Simulation summary

When GeO4Sn in No. 71 is calculated with MACE-MPA-0 (machine-learned potential), the atomic volume is 11.2 Å³ per atom.
We ran SevenNet-l3i5 (machine-learned potential) on GeO8Si3 in No. 65 and found that its atomic volume is 8.4 Å³ per atom.